DFT results

We ran r2SCAN shifted to the HSE06 gap on Al4B6O15 in R3 and found that its n(0) is 1.59, its ε_∞ is 2.53, its real part of the complex refractive index at 589 nm is 1.60, its birefringence in the long-wavelength limit is 0.036, its birefringence at 589 nm is 0.037 and its Abbe number is 88.
When C12H18N4O2 in C2/c is calculated with r2SCAN+rVV10 shifted to the HSE06 gap, the n(0) is 1.72, the ε_∞ is 2.94, the real part of the complex refractive index at 589 nm is 1.75, the birefringence in the long-wavelength limit is 0.227, the birefringence at 589 nm is 0.266 and the Abbe number is 28.
When K2HgCl4·H2O in Pbam is calculated with r2SCAN shifted to the HSE06 gap, the n(0) is 1.72, the ε_∞ is 2.97, the real part of the complex refractive index at 589 nm is 1.76, the birefringence in the long-wavelength limit is 0.062, the birefringence at 589 nm is 0.070 and the Abbe number is 30. In the lab, K2HgCl4·H2O (Pbam) shows a refractive index of 1.648 (at 589 nm, least principal value).
When GeVSe3 in P-1 is calculated with r2SCAN+rVV10 shifted to the HSE06 gap, the n(0) is 3.01, the ε_∞ is 9.08, the real part of the complex refractive index at 589 nm is 3.61, the birefringence in the long-wavelength limit is 0.440, the birefringence at 589 nm is 0.328 and the direct absorption edge (α = 1 μm⁻¹) is 1.81 eV.
When C5H6N3Br in P-1 is calculated with r2SCAN+rVV10 shifted to the HSE06 gap, the n(0) is 1.78, the ε_∞ is 3.17, the real part of the complex refractive index at 589 nm is 1.83, the birefringence in the long-wavelength limit is 0.485, the birefringence at 589 nm is 0.540 and the Abbe number is 21.
When RbGdBeSe3 in Cmcm is calculated with r2SCAN+rVV10 shifted to the HSE06 gap, the n(0) is 2.26, the ε_∞ is 5.13, the real part of the complex refractive index at 589 nm is 2.39, the birefringence in the long-wavelength limit is 0.132, the birefringence at 589 nm is 0.177 and the Abbe number is 12.
We ran r2SCAN+rVV10 shifted to the HSE06 gap on CsLi2AcBi2 in P-3m1 and found that its n(0) is 3.10, its ε_∞ is 9.63, its real part of the complex refractive index at 589 nm is 4.21, its birefringence in the long-wavelength limit is 0.084, its birefringence at 589 nm is 1.530 and its direct absorption edge (α = 1 μm⁻¹) is 1.43 eV.
We ran r2SCAN+U shifted to the HSE06 gap on TlMnCr2O8 in C2/m and found that its n(0) is 2.14, its ε_∞ is 4.57, its real part of the complex refractive index at 589 nm is 2.25, its birefringence in the long-wavelength limit is 0.110, its birefringence at 589 nm is 0.143 and its Abbe number is 13.
We ran r2SCAN shifted to the HSE06 gap on La5As2O10Br in C2/m and found that its n(0) is 2.01, its ε_∞ is 4.04, its real part of the complex refractive index at 589 nm is 2.05, its birefringence in the long-wavelength limit is 0.067, its birefringence at 589 nm is 0.072 and its Abbe number is 33.
We ran r2SCAN shifted to the HSE06 gap on KPdCr2O8 in P-3 and found that its n(0) is 2.40, its ε_∞ is 5.76, its real part of the complex refractive index at 589 nm is 2.31, its birefringence in the long-wavelength limit is 0.229, its birefringence at 589 nm is 0.486 and its direct absorption edge (α = 1 μm⁻¹) is 1.77 eV.
When Ca3(SeO4)(TeO3)2 in P21 is calculated with r2SCAN shifted to the HSE06 gap, the n(0) is 1.81, the ε_∞ is 3.27, the real part of the complex refractive index at 589 nm is 1.84, the birefringence in the long-wavelength limit is 0.077, the birefringence at 589 nm is 0.084 and the Abbe number is 37.
We ran r2SCAN shifted to the HSE06 gap on Fe3Al2Si3 in P-1 and found that its n(0) is 4.30, its ε_∞ is 18.5, its real part of the complex refractive index at 589 nm is 4.92, its birefringence in the long-wavelength limit is 0.239, its birefringence at 589 nm is 1.468 and its direct absorption edge (α = 1 μm⁻¹) is 1.21 eV.
We ran r2SCAN+U+rVV10 shifted to the HSE06 gap on MnAl2I2Br6 in C2/m and found that its n(0) is 1.86, its ε_∞ is 3.45, its real part of the complex refractive index at 589 nm is 1.90, its birefringence in the long-wavelength limit is 0.109, its birefringence at 589 nm is 0.126 and its Abbe number is 29.
When Ag3CuSe2 in Ibam is calculated with r2SCAN shifted to the HSE06 gap, the n(0) is 3.20, the ε_∞ is 10.2, the real part of the complex refractive index at 589 nm is 3.97, the birefringence in the long-wavelength limit is 0.421, the birefringence at 589 nm is 0.813 and the direct absorption edge (α = 1 μm⁻¹) is 1.66 eV.
When Y2SnTe4 in C2/m is calculated with r2SCAN+rVV10 shifted to the HSE06 gap, the n(0) is 3.26, the ε_∞ is 10.6, the real part of the complex refractive index at 589 nm is 4.34, the birefringence in the long-wavelength limit is 0.191, the birefringence at 589 nm is 0.764 and the direct absorption edge (α = 1 μm⁻¹) is 1.47 eV.
When BaEu2F8 in C2/m is calculated with r2SCAN shifted to the HSE06 gap, the n(0) is 1.52, the ε_∞ is 2.31, the real part of the complex refractive index at 589 nm is 1.53, the birefringence in the long-wavelength limit is 0.022, the birefringence at 589 nm is 0.022 and the Abbe number is 110.